According to LDA, Se substituting for N (site 2 of 4) in SbBN2 (P3m1) (25% Se) has a density of states within about 0.4 eV of the Fermi level of 0.170 states/eV per atom. At the PBE level, the (100) surface of TiO2(B) (5.9 Å thick) shows a mean distance to the nearest neighbour of 1.854 Å, a distance between the film's outermost nuclei of 4.109 Å and a shortest distance between two atoms of 1.804 Å. According to PET-OMat-S (machine-learned potential), rhombohedral CoCuSi4 (R-3m, No. 166) (remark: without LO-TO splitting) has a highest zone-center phonon frequency of 388 cm⁻¹. According to PBE, the orthorhombic Li2Mg (100) surface (Cmcm, No. 63) (12.2 Å thick) has a work function of 3.40 eV. At the PW91 level, rock-salt PbSe (Fm-3m) shows a calculated band gap of 0.38 eV. Experimentally, it has a band gap of 0.27 eV (cubic, 300 K). At the PBE+D3(BJ) level, a neutral V_{Mo} center (site 2 of 3) in monoclinic WMo3STe7 (Pm, No. 6) (pure-element reservoirs, 48-atom supercell) shows a formation energy of 2.31 eV. At the r2SCAN level, the trigonal NbMo2CN2 (11-20) surface (P3m1, No. 156) (5.8 Å thick) shows a density of states within about 0.2 eV of the Fermi level of 0.579 states/eV per atom. According to PBEsol, a neutral Ti_{Mo} center in hexagonal La2TiMoN4 (P-6m2, No. 187) (pure-element reservoirs, 32-atom supercell) has a formation energy of -2.13 eV. According to PW91, tetragonal Hf3CN2 (I4/mmm, No. 139) has a density of states within about 0.4 eV of the Fermi level of 0.224 states/eV per atom. According to LDA, monoclinic In3AlGa2N6 (Cm, No. 8) (remark: doubtful: it includes the strain energy of another functional's geometry) has a formation energy of -0.55 eV per atom. According to LDA, the zinc-blende SiC (110) surface (film thickness: 6.2 Å, termination: H) has an electron affinity of 2.91 eV. According to r2SCAN, delafossite PtCoO2 has a density of states within about 0.4 eV of the Fermi level of 0.195 states/eV per atom. According to LDA, an As_{Te} center in cubic K4SnTe4 (P-43m, No. 215) (12.5% As doping) has a net spin moment of the cell of 1 μB and a largest spin moment on one atom of 0.795 μB. At the PBE level, a free-standing 2D crystal of trigonal WSSe (P-3m1, No. 164) (3-layer slab) (remark: doubtful) shows an electron affinity of 4.30 eV. At the PBEsol level, monoclinic HfZrTi2O8 (P2, No. 3) shows a mean distance from Ti to its 6 nearest neighbours of 1.969 Å. According to RPBE, the D019 Ti3Sn (0001) surface (P6_3/mmc, No. 194) (7.0 Å thick) (remark: doubtful: it includes the strain energy of another functional's geometry) has a surface energy of 1.53 J/m².